Relaxed structures from a DFT study of Sn on C's site at the 90° Shockley partial in C (Fd-3m)

They can include metastable forms and reference structures, such as a clean host or a free molecule. Learned potentials proposed many of the starting structures, and made any amorphous part.

The defect in the dipole's cell (C575Sn), relaxed in r2SCAN:
576
Lattice="12.3639 -12.4029 0.0097 13.8274 12.4029 -0.0127 0 0 10.0687" pbc="T T T"
C 12.927 -10.568 0.019
C 14.337 -10.039 0.018
C 9.923 -8.504 0.011
C 14.276 -8.498 0.012
C 11.369 -7.985 0.011
C 15.697 -7.971 0.008
C 15.679 -6.451 0.006
C 6.926 -6.443 0.005
C 11.342 -6.434 0.009
C 12.796 -5.927 0.009
C 12.811 -4.384 0.009
C 18.557 -3.983 0.001
C 14.27 -3.885 0.007
C 5.401 -3.844 0.002
C 9.897 -3.836 0.005
C 22.811 -2.403 0.003
C 9.957 -2.285 0.009
C 14.331 -2.343 0.009
C 15.785 -1.859 0.005
C 2.359 -1.813 0.017
C 11.472 -1.79 0.009
C 15.903 -0.301 0.004
C 24.085 -0.274 -0.002
C 2.198 -0.247 0.036
C 11.623 -0.245 0.02
C 17.366 0.147 0.018
C 22.621 0.219 0.006
C 0.712 0.266 0.021
C 4.981 0.316 0.047
C 13.105 0.257 0.01
C 17.668 1.721 0.004
C 13.252 1.803 0.009
C 22.382 1.805 0.006
C 4.834 1.89 0.007
C 8.998 1.928 0.017
C 14.744 2.31 0.008
C 23.82 2.346 0.002
C 10.432 2.376 0.006
C 10.487 3.9 0.003
C 14.819 3.856 0.005
C 11.935 4.394 0.002
C 16.306 4.363 0.005
C 20.775 4.387 -0.007
C 11.955 5.927 0.001
C 16.321 5.922 0.002
C 9.076 6.438 0.004
C 13.401 6.44 0
C 17.79 6.449 0
C 9.066 7.952 0.004
C 13.381 7.983 -0.001
C 17.767 8.013 -0.003
C 10.492 8.472 -0.004
C 14.82 8.506 -0.001
C 14.755 10.053 0
C 11.847 10.553 -0.006
C 8.775 0.447 0.174
C 7.274 0.457 0.843
C 6.947 1.943 1.138
C 7.663 -3.807 1.234
C 7.673 -2.229 1.204
C 17.949 -0.455 1.23
C 22.006 -0.388 1.239
C 8.328 2.474 1.247
C 5.481 4.452 1.229
C 10.757 -10.576 1.274
C 12.18 -10.047 1.275
C 12.111 -8.502 1.272
C 16.424 -8.475 1.261
C 9.174 -7.981 1.27
C 13.544 -7.985 1.27
C 9.145 -6.424 1.265
C 13.52 -6.446 1.268
C 17.837 -6.448 1.251
C 19.282 -5.961 1.259
C 6.183 -5.928 1.267
C 10.61 -5.911 1.269
C 14.961 -5.939 1.266
C 19.273 -4.462 1.263
C 10.62 -4.358 1.268
C 14.974 -4.412 1.266
C 6.17 -4.341 1.258
C 12.098 -3.859 1.269
C 16.414 -3.929 1.263
C 20.686 -3.922 1.265
C 16.459 -2.41 1.264
C 20.667 -2.372 1.273
C 3.129 -2.32 1.275
C 12.163 -2.315 1.272
C 17.887 -1.954 1.259
C 22.091 -1.899 1.257
C 4.589 -1.76 1.283
C 13.645 -1.815 1.271
C 9.261 -1.738 1.251
C 13.774 -0.267 1.274
C 4.437 -0.199 1.344
C 9.514 -0.19 1.313
Sn 19.965 0.041 1.294
C 15.25 0.229 1.269
C 2.894 0.292 1.306
C 10.97 0.282 1.286
C 24.752 0.255 1.262
C 11.102 1.83 1.27
C 15.438 1.777 1.266
C 2.714 1.853 1.27
C 20.073 1.993 1.26
C 12.566 2.328 1.268
C 16.982 2.272 1.264
C 21.591 2.348 1.26
C 4.102 2.4 1.26
C 17.037 3.835 1.263
C 12.638 3.87 1.262
C 21.548 3.892 1.259
C 8.347 3.958 1.254
C 18.534 4.349 1.264
C 9.785 4.426 1.258
C 14.106 4.378 1.262
C 9.797 5.938 1.258
C 14.127 5.924 1.259
C 18.536 5.931 1.259
C 11.235 6.443 1.257
C 15.587 6.441 1.259
C 11.219 7.971 1.255
C 15.566 7.995 1.258
C 12.645 8.496 1.255
C 17.02 8.53 1.257
C 12.586 10.04 1.253
C 14.001 10.57 1.256
C 13.86 12.142 1.26
C 7.37 -0.158 2.317
C 6.207 2.467 2.434
C 12.93 -10.567 2.535
C 14.34 -10.036 2.536
C 9.921 -8.507 2.53
C 14.278 -8.497 2.529
C 11.369 -7.986 2.53
C 15.7 -7.974 2.525
C 15.682 -6.452 2.524
C 6.926 -6.447 2.529
C 11.342 -6.435 2.528
C 17.118 -5.951 2.517
C 8.398 -5.909 2.522
C 12.797 -5.927 2.528
C 12.813 -4.383 2.528
C 17.123 -4.445 2.523
C 8.397 -4.331 2.513
C 18.563 -3.977 2.525
C 14.274 -3.884 2.527
C 5.433 -3.814 2.523
C 9.891 -3.831 2.527
C 18.562 -2.497 2.543
C 22.812 -2.403 2.52
C 9.941 -2.275 2.533
C 14.338 -2.342 2.528
C 5.39 -2.218 2.515
C 15.797 -1.856 2.526
C 2.352 -1.816 2.529
C 11.465 -1.786 2.536
C 7.02 -1.696 2.451
C 15.928 -0.301 2.522
C 24.078 -0.276 2.52
C 2.192 -0.246 2.541
C 17.408 0.143 2.494
C 22.587 0.216 2.5
C 0.718 0.266 2.527
C 13.105 0.258 2.542
C 17.686 1.715 2.519
C 13.254 1.804 2.528
C 22.37 1.797 2.515
C 4.81 1.94 2.526
C 8.967 1.877 2.516
C 14.748 2.309 2.524
C 23.816 2.341 2.518
C 10.417 2.353 2.523
C 10.479 3.89 2.517
C 14.822 3.856 2.52
C 6.203 3.962 2.47
C 11.932 4.388 2.518
C 16.31 4.363 2.519
C 20.775 4.379 2.526
C 7.633 4.452 2.504
C 11.953 5.923 2.515
C 16.324 5.925 2.517
C 7.636 5.951 2.511
C 9.074 6.447 2.51
C 13.4 6.438 2.516
C 17.798 6.454 2.517
C 9.065 7.965 2.516
C 13.381 7.981 2.513
C 17.778 8.029 2.514
C 10.493 8.475 2.513
C 14.819 8.504 2.514
C 14.753 10.051 2.514
C 11.847 10.553 2.51
C 11.615 -0.243 2.553
C 8.822 0.318 2.554
C 19.307 2.271 2.555
C 19.273 3.842 2.554
C 19.933 -1.95 2.691
C 5.03 0.444 2.698
C 19.581 -0.514 3.21
C 6.521 0.452 3.376
C 18.121 -0.475 3.675
C 6.85 1.931 3.669
C 5.485 4.449 3.75
C 10.757 -10.582 3.791
C 12.181 -10.049 3.793
C 12.112 -8.503 3.79
C 16.424 -8.469 3.788
C 9.168 -7.998 3.789
C 13.545 -7.984 3.789
C 9.141 -6.434 3.783
C 13.522 -6.445 3.786
C 17.842 -6.447 3.772
C 19.284 -5.958 3.781
C 6.181 -5.929 3.785
C 10.608 -5.917 3.785
C 14.964 -5.936 3.784
C 19.288 -4.458 3.788
C 10.62 -4.362 3.785
C 14.98 -4.408 3.785
C 6.17 -4.344 3.779
C 20.728 -3.973 3.804
C 12.101 -3.861 3.786
C 16.423 -3.92 3.784
C 7.658 -3.809 3.77
C 20.723 -2.479 3.84
C 16.468 -2.399 3.79
C 3.119 -2.329 3.781
C 12.169 -2.316 3.789
C 7.665 -2.227 3.752
C 17.891 -1.958 3.785
C 22.096 -1.9 3.776
C 4.557 -1.761 3.779
C 13.655 -1.813 3.787
C 9.222 -1.738 3.811
C 13.795 -0.266 3.792
C 21.969 -0.323 3.763
C 4.288 -0.193 3.841
C 15.281 0.233 3.783
C 24.765 0.25 3.774
C 2.844 0.286 3.809
C 10.921 0.288 3.822
C 11.093 1.831 3.789
C 15.449 1.779 3.78
C 2.711 1.857 3.788
C 12.566 2.326 3.784
C 16.981 2.273 3.772
C 21.605 2.304 3.799
C 4.102 2.416 3.787
C 8.292 2.392 3.756
C 17.036 3.837 3.777
C 8.33 3.92 3.762
C 12.639 3.869 3.779
C 21.537 3.863 3.783
C 9.776 4.406 3.769
C 14.107 4.376 3.778
C 18.53 4.362 3.789
C 9.794 5.926 3.768
C 14.127 5.922 3.775
C 18.532 5.936 3.781
C 11.236 6.432 3.77
C 15.587 6.438 3.775
C 11.223 7.958 3.768
C 15.564 7.991 3.773
C 12.649 8.49 3.769
C 17.015 8.525 3.772
C 12.593 10.034 3.768
C 14.007 10.568 3.771
C 13.873 12.14 3.773
C 9.368 -0.194 3.86
C 20.157 1.734 3.86
C 20.519 0.165 4.057
C 6.428 -0.178 4.831
C 9.918 -8.518 5.048
C 14.28 -8.495 5.048
C 11.367 -7.989 5.048
C 15.702 -7.965 5.043
C 6.922 -6.454 5.045
C 11.341 -6.437 5.045
C 15.687 -6.441 5.041
C 8.396 -5.92 5.038
C 12.798 -5.926 5.045
C 17.127 -5.938 5.034
C 12.815 -4.381 5.045
C 17.142 -4.421 5.04
C 8.4 -4.343 5.028
C 14.279 -3.878 5.043
C 18.591 -3.939 5.048
C 5.4 -3.843 5.037
C 9.895 -3.839 5.041
C 22.837 -2.428 5.028
C 5.341 -2.29 5.028
C 9.957 -2.286 5.044
C 14.345 -2.335 5.046
C 11.473 -1.79 5.044
C 15.814 -1.844 5.042
C 6.795 -1.722 4.963
C 15.985 -0.297 5.022
C 24.101 -0.288 5.027
C 17.519 0.177 4.996
C 22.655 0.184 5.004
C 13.117 0.257 5.046
C 17.699 1.729 5.014
C 13.259 1.803 5.043
C 22.386 1.764 5.047
C 4.835 1.889 5.041
C 14.754 2.308 5.04
C 23.82 2.333 5.044
C 6.208 2.447 4.966
C 10.432 2.376 5.039
C 19.271 3.823 5.043
C 10.488 3.9 5.034
C 14.823 3.854 5.038
C 6.199 3.95 4.998
C 7.632 4.438 5.019
C 11.936 4.394 5.035
C 16.308 4.358 5.037
C 20.763 4.359 5.037
C 7.639 5.938 5.024
C 11.957 5.925 5.032
C 16.321 5.92 5.035
C 9.085 6.42 5.03
C 13.402 6.439 5.033
C 17.789 6.45 5.035
C 9.084 7.918 5.036
C 13.383 7.98 5.031
C 17.766 8.014 5.031
C 10.507 8.453 5.023
C 14.821 8.505 5.032
C 14.757 10.051 5.033
C 11.863 10.54 5.024
C 12.931 -10.568 5.054
C 14.34 -10.038 5.053
C 18.629 -2.413 5.06
C 20.088 -1.958 5.128
C 2.36 -1.814 5.051
C 2.2 -0.247 5.072
C 11.627 -0.245 5.056
C 0.718 0.264 5.058
C 4.981 0.316 5.081
C 8.998 1.928 5.05
C 19.268 2.234 5.053
C 8.774 0.446 5.208
C 20.441 -0.461 5.442
C 7.273 0.457 5.876
C 7.673 -2.23 6.238
C 21.921 -0.457 6.157
C 6.947 1.941 6.172
C 10.762 -10.584 6.307
C 12.183 -10.05 6.309
C 12.113 -8.503 6.305
C 16.426 -8.475 6.295
C 9.154 -8.02 6.303
C 13.547 -7.983 6.304
C 9.131 -6.444 6.299
C 13.524 -6.442 6.302
C 17.84 -6.448 6.285
C 19.283 -5.968 6.293
C 6.181 -5.929 6.301
C 10.604 -5.923 6.302
C 14.969 -5.93 6.299
C 19.291 -4.471 6.298
C 10.616 -4.363 6.302
C 14.987 -4.397 6.299
C 6.169 -4.341 6.292
C 20.735 -4.011 6.31
C 12.098 -3.861 6.303
C 16.439 -3.901 6.297
C 7.661 -3.808 6.267
C 20.749 -2.537 6.322
C 16.497 -2.364 6.299
C 3.128 -2.32 6.31
C 12.165 -2.314 6.305
C 22.135 -1.962 6.286
C 17.952 -1.888 6.304
C 4.588 -1.76 6.318
C 13.652 -1.812 6.302
C 9.261 -1.738 6.284
C 13.798 -0.267 6.303
C 18.102 -0.337 6.297
C 9.514 -0.189 6.346
C 15.306 0.235 6.296
C 24.752 0.245 6.293
C 2.895 0.291 6.342
C 10.971 0.282 6.319
C 19.907 1.698 6.343
C 11.103 1.831 6.303
C 15.456 1.778 6.298
C 2.716 1.853 6.305
C 21.553 2.219 6.3
C 12.569 2.328 6.301
C 16.988 2.268 6.298
C 4.102 2.4 6.294
C 8.328 2.472 6.281
C 17.038 3.832 6.296
C 21.501 3.825 6.292
C 12.639 3.87 6.296
C 8.349 3.954 6.288
C 9.789 4.418 6.291
C 14.107 4.377 6.295
C 18.533 4.35 6.299
C 5.482 4.452 6.263
C 9.805 5.923 6.291
C 14.127 5.923 6.293
C 18.534 5.933 6.292
C 11.24 6.435 6.292
C 15.587 6.44 6.293
C 11.228 7.961 6.29
C 15.565 7.994 6.292
C 12.651 8.49 6.29
C 17.019 8.531 6.291
C 12.594 10.031 6.288
C 14.004 10.566 6.292
C 13.861 12.138 6.295
C 4.437 -0.2 6.379
C 19.543 0.135 6.431
C 7.37 -0.158 7.351
C 17.122 -5.946 7.547
C 8.396 -4.333 7.544
C 5.389 -2.217 7.549
C 7.02 -1.696 7.485
C 24.053 -0.29 7.533
C 22.543 0.196 7.512
C 22.367 1.771 7.535
C 8.967 1.877 7.55
C 23.815 2.329 7.543
C 6.207 2.465 7.468
C 6.203 3.959 7.503
C 7.633 4.445 7.538
C 7.639 5.94 7.545
C 17.796 6.459 7.548
C 17.777 8.031 7.546
C 14.753 10.05 7.55
C 11.854 10.545 7.546
C 12.931 -10.568 7.569
C 14.34 -10.036 7.57
C 9.916 -8.519 7.559
C 14.279 -8.496 7.563
C 11.366 -7.991 7.561
C 15.701 -7.973 7.558
C 6.922 -6.452 7.556
C 11.34 -6.439 7.56
C 15.685 -6.448 7.556
C 8.395 -5.914 7.552
C 12.797 -5.927 7.559
C 12.814 -4.383 7.559
C 17.132 -4.435 7.552
C 18.575 -3.963 7.551
C 14.276 -3.88 7.557
C 5.432 -3.813 7.556
C 9.89 -3.832 7.56
C 18.603 -2.46 7.552
C 22.83 -2.41 7.56
C 9.94 -2.276 7.565
C 14.34 -2.336 7.555
C 20.065 -2.02 7.551
C 2.351 -1.816 7.565
C 11.464 -1.786 7.567
C 15.803 -1.845 7.554
C 15.96 -0.294 7.569
C 2.191 -0.247 7.576
C 11.617 -0.243 7.581
C 17.463 0.181 7.585
C 0.714 0.264 7.562
C 8.822 0.318 7.587
C 13.11 0.259 7.568
C 17.679 1.736 7.59
C 13.257 1.804 7.559
C 4.81 1.938 7.56
C 14.751 2.309 7.557
C 19.262 2.261 7.584
C 10.418 2.352 7.558
C 19.267 3.835 7.565
C 10.48 3.888 7.553
C 14.822 3.856 7.554
C 11.932 4.387 7.554
C 16.308 4.362 7.554
C 20.764 4.364 7.55
C 11.954 5.922 7.552
C 16.323 5.926 7.551
C 9.087 6.419 7.551
C 13.4 6.437 7.552
C 9.085 7.913 7.554
C 13.381 7.98 7.55
C 10.502 8.46 7.554
C 14.819 8.503 7.55
C 19.989 -0.54 7.677
C 5.03 0.443 7.733
C 6.521 0.452 8.411
C 20.554 0.267 8.722
C 6.85 1.93 8.704
C 10.751 -10.582 8.82
C 12.178 -10.051 8.824
C 12.11 -8.504 8.821
C 16.422 -8.471 8.821
C 9.171 -7.992 8.816
C 13.544 -7.986 8.821
C 17.839 -6.452 8.802
C 9.143 -6.43 8.813
C 13.52 -6.447 8.818
C 19.281 -5.966 8.809
C 6.181 -5.926 8.814
C 10.608 -5.915 8.817
C 14.961 -5.939 8.815
C 19.283 -4.471 8.812
C 10.62 -4.361 8.816
C 14.973 -4.412 8.814
C 6.17 -4.343 8.811
C 20.727 -3.994 8.815
C 12.1 -3.861 8.817
C 16.413 -3.928 8.81
C 7.658 -3.808 8.802
C 20.715 -2.513 8.792
C 16.446 -2.408 8.806
C 3.119 -2.329 8.816
C 12.167 -2.316 8.819
C 7.665 -2.226 8.785
C 17.858 -1.977 8.811
C 22.082 -1.896 8.82
C 4.557 -1.761 8.814
C 13.65 -1.814 8.816
C 9.222 -1.738 8.844
C 13.785 -0.266 8.818
C 21.959 -0.314 8.829
C 15.261 0.234 8.815
C 2.843 0.285 8.843
C 24.74 0.251 8.804
C 11.093 1.831 8.823
C 15.438 1.782 8.819
C 20.158 1.781 8.791
C 2.71 1.856 8.822
C 12.565 2.326 8.817
C 16.967 2.281 8.826
C 21.613 2.328 8.801
C 4.101 2.415 8.82
C 8.292 2.392 8.792
C 17.03 3.843 8.817
C 8.33 3.919 8.798
C 12.638 3.869 8.814
C 21.542 3.876 8.805
C 5.483 4.446 8.782
C 9.777 4.404 8.811
C 14.106 4.376 8.813
C 18.525 4.374 8.808
C 9.795 5.923 8.812
C 14.126 5.923 8.811
C 18.53 5.942 8.805
C 11.235 6.433 8.811
C 15.586 6.439 8.81
C 11.221 7.961 8.81
C 15.564 7.992 8.808
C 12.647 8.493 8.809
C 17.015 8.525 8.806
C 12.589 10.038 8.808
C 14.004 10.569 8.809
C 13.862 12.139 8.805
C 18.028 -0.461 8.896
C 4.288 -0.193 8.876
C 9.368 -0.194 8.892
C 10.921 0.288 8.854
C 19.482 -0.564 9.189
C 19.904 -1.948 9.914
C 6.429 -0.178 9.865
C 6.796 -1.722 9.997
C 6.208 2.447 10.001
C 19.269 3.855 10.045
C 6.198 3.951 10.032
C 17.115 -5.952 10.065
C 8.401 -5.91 10.069
C 17.118 -4.448 10.068
C 8.402 -4.339 10.06
C 18.543 -2.504 10.053
C 5.342 -2.29 10.062
C 19.309 2.296 10.057
C 7.631 4.44 10.054
C 7.636 5.943 10.059
